First-principles data

one V atom on a free-standing octahedral (1T) PtS2 monolayer missing one S atom from its upper face, saddle-point geometry for through-sheet diffusion | r2SCAN+rVV10 | deformation energy of the sheet 2.64 eV
one Ga atom on free-standing monolayer 1H-WS2 with O in place of one S of the upper face, at the transition state for passing through | r2SCAN+rVV10 | deformation energy of the sheet 7.84 eV